First-principles data

Compound & Symmetry & Case & Functional & Result & experimental value \\
\hline
La$_{5}$Pt$_{14}$B$_{6}$ & P4/mmm, tetragonal & - & r²SCAN & magnetization M 0.00 μB/atom & - \\
(NH$_{4}$)$_{2}$C$_{2}$O$_{4}$·H$_{2}$O & Pba2, orthorhombic & - & r2SCAN+rVV10 & density 1.55 g/cm3; decomposition energy (negative if stable) 35 meV per atom; atomisation energy per atom 4.15 eV/atom & - \\
Hf$_{6}$Ge$_{7}$Se$_{7}$ & Cmc2$_{1}$, orthorhombic & - & r2SCAN+rVV10 & theoretical energy band gap 0.00 eV & - \\
Cd$_{2}$GeSiAsP$_{3}$ & P1, triclinic & - & r²SCAN & formation enthalpy -0.21 eV/atom & - \\
RbKAgSeCl & Cmc21 & - & DD-RSH-CAM with spin-orbit coupling & theoretical energy band gap 2.34 eV & - \\
Ni$_{16}$Ag$_{3}$Cd$_{3}$As$_{7}$ & R3m, rhombohedral & - & r²SCAN & formation enthalpy -0.16 eV/atom & - \\
Mn$_{8}$Pt$_{7}$Si(111) slab & I4/mmm, tetragonal & - & r²SCAN & γ$_{surf}$ 1.54 J m-2 & - \\
Na$_{2}$ZnSiSe$_{4}$ & I-42m, tetragonal & - & r²SCAN & compression modulus 31 GPa & - \\
LiMoO$_{2}$ & Cmc2$_{1}$, orthorhombic & - & r2SCAN+U & formation enthalpy -2.04 eV/atom & - \\
Co$_{2}$AlSi & Fm-3m, cubic & face: (2 1 1) & r²SCAN & area-weighted mean surface energy from the Wulff construction 1.95 J m-2; equilibrium morphology flatness 1; elongation of the equilibrium crystal shape 1; Wadell sphericity of the Wulff polyhedron 0.90; formation energy of a 5 nm nanoparticle -0.342 eV/atom; contribution of {211} to the surface area of the equilibrium crystal shape (ECS) 0.0 % & - \\
In$_{2}$S & P6$_{3}$/mmc, hexagonal & - & r²SCAN & density 5.58 g/cm3; decomposition energy (negative if stable) 121 meV per atom; atomisation energy per atom 2.93 eV/atom; total DOS at the Fermi energy 0.32 per eV per atom & In2S (phase not stated): density 5.87 g/cm³ \\
Mg$_{16}$Ge$_{10}$Si$_{6}$AsN$_{31}$ & P1, triclinic & - & DD-RSH-CAM with spin-orbit coupling & theoretical energy by which the lowest direct gap exceeds the band gap with the DD-RSH-CAM functional 0.01 eV & - \\